First-principles data

Crystal & Space group & System & Method & E_form [eV] \\
\hline
silver monoxide & P4₂/mmc & neutral H interstitial defect, 32-atom cell, O-rich & SevenNet-l3i5 (machine-learned potential) & 1.84 \\